We ran a collision-limit estimate on r²SCAN-D4//PBE0-D3(BJ) on the gas-phase reaction IrCp(CO)(PF3) → IrCp(CO) + PF3 (remark: not checked against measurements; a ground state's spin is unsure) and found that its upper bound on log10(k∞/s⁻¹) at 200 °C is -12.1, its upper bound on log10(k∞/s⁻¹) at 300 °C is -6.6 and its upper bound on log10(k∞/s⁻¹) at 400 °C is -2.7. We ran DFT-LDA on HfO2 + 6.25 at.% Si (cation basis), orthorhombic Pbca, antipolar (in-plane cell vectors of the polar phase's (111) plane scaled by -1% biaxial strain, own orientation of lowest energy, one special quasi-random Hf30Si2O64 cell) (remark: not checked against measurements) and found that its theoretical energy band gap (counting any defect levels) is 3.8 eV. We ran ωB97M-V/SMD//B3LYP-D4 with 12 explicit outer waters on [Fe(C2H6O2)(H2O)4]3+ in water (octahedral, sextet, ligand bound by 2 alcohol OH, protonated at coordinated alcohol O ×2; ligand, in any protonation state: ethylene glycol) and found that its net intrinsic atomic orbital charge of the outer-sphere water molecules is 1.00 e. When InGaZnO4 (space group R3m) doped with 1.4×10²¹ cm⁻³ Ge on 11.1% of the Zn sites (ordered uncharged dopants in a crystal with separate gallium and zinc layers, r2SCAN-optimized lattice of the undoped material, spin-orbit effects ignored) is calculated with TASK on r²SCAN geometries (remark: not checked against measurements), the M_rms·V_cell for dopant scattering of electrons (q = 0.73 Å⁻¹, states 1.51 eV from Ec) is 79 eV Å³. When the reaction Ru(EtCp)2 → C14H17Ru* + H* (by C-H scission; Ru(EtCp)2 = bis(ethylcyclopentadienyl)ruthenium) at a full inhibitor layer of acetylacetone (enol) (bound by Hacac → C5H7O2* + ½ H2; 2.7 per nm²), less one molecule per cell, on bare W(110) (1.48 nm² cell) is calculated with optB88-vdW//r²SCAN+rVV10 (remark: not checked against measurements; a spectator ligand has slipped on or left its metal), the ETS − E(separated reactants) is -0.75 eV, the Ea from the adsorbed state is 0.60 eV, the ΔETS, inhibited minus uninhibited surface, each at its best site is 2.37 eV and the ΔE, separated reactants → adsorbed products is -1.61 eV. When Fe(Si) in α-quartz silicon dioxide (charge +1, spin 3/2, about C2 symmetry, nucleus: Si with 4 O at 1.59 to 1.66 Å, 3.21 Å from the atom with the most spin, mean of 2 alike) is calculated with HSE06 hybrid DFT, the spin density integrated over the atom's Voronoi cell is 0.014 electrons, the atomic s spin population ρs (PAW sphere) is 0.003 electrons, the l = 1 component of the spin population in the atom's PAW sphere is 0.007 electrons and the integrated d spin density inside the atomic PAW sphere is 0.005 electrons. We ran r²SCAN + harmonic transition-state theory on Cl hopping between interstitial positions in Ru2Al3 (I4/mmm) (slowest axis ∥ [001]) (remark: not checked against measurements; most of the impurity would be trapped at vacancies, so a measured diffusivity would be lower; reaching this path from the most stable site may cost more) and found that its common logarithm of the diffusion constant in m² s⁻¹ at 100 °C is -45.1, its common logarithm of the diffusion constant in m² s⁻¹ at 400 °C is -27.5, its common logarithm of the diffusion constant in m² s⁻¹ at 800 °C is -19.4, its activation energy for diffusion from the Arrhenius slope at 400 °C is 2.91 eV and its base-10 logarithm of the Arrhenius prefactor for diffusion in m²/s at 400 °C is -5.7. When a Zn atom (bonded to 5 O; 3.14 Å from the defect) at an O vacancy holding one H (charge +1; as H on metal; the missing O was bonded to 2 In and 2 Zn; nearest metals Zn at 2.0 Å, In at 2.1 Å, In at 2.4 Å, Zn at 2.6 Å and Zn at 3.1 Å) in amorphous 3:1:1 indium-gallium-zinc oxide is calculated with HSE06 on r²SCAN geometries (remark: such values missed their lab check; a learned potential made the glass), the ⁶⁷Zn NMR quadrupolar coupling parameter C_Q is -29.4 MHz. We ran DD-RSH-CAM on Gd(Hf) in ordered Hf0.5Zr0.5O2 (Cmmm) (remark: a lower state may be missing; the carriers may be the host's own; a charge may not be stable; this method missed its lab check; 4f levels left out) and found that its transition level ε(0/1+) measured from the VBM is 0.82 eV and its donor ionization energy (0/1+) is 5.63 eV. When the bond-breaking step that turns adsorbed CH3CH(CH3)N into adsorbed CH3C(CH3)N plus hydrogen adatom on Ni/Si-terminated NiSi(111) is calculated with r²SCAN+rVV10//rev-vdW-DF2 (remark: the same calculation in rev-vdW-DF2 missed its lab check), the activation energy from the adsorbed reactant is 0.45 eV. When Si substituting for Ti at the coincidence interface of C54 TiSi2(001) with Ta-terminated WC-type TaN(0001) (1 antisite per 1.38 nm², 7:19 surface-cell coincidence, twist 4.2°, TaN strain -1.2% and -1.8%, axes set so that a < b < c) is calculated with RPBE (remark: the same calculation in r2SCAN missed its lab check; an idealized interface, with no sites tried inside the TaN; the conductor would break within itself first), the Rice–Wang ΔW_sep per antisite atom, antisite on the TaN fracture surface (negative = embrittling) is -0.65 eV. We ran harmonic transition-state theory on rev-vdW-DF2 on the reaction CH3CH2CH* → CH3CH2C* + H* on Al-terminated Al3Ti(110) (remark: this method missed its lab check on barriers) and found that its log₁₀ of the forward rate constant kf (s⁻¹) at 200 °C is 9.2, its log₁₀ of the forward rate constant kf (s⁻¹) at 300 °C is 9.9, its log₁₀ of the forward rate constant kf (s⁻¹) at 400 °C is 10.4 and its lg(k_rev/s⁻¹) at 300 °C, site-normalised, unit coverages is 10.7.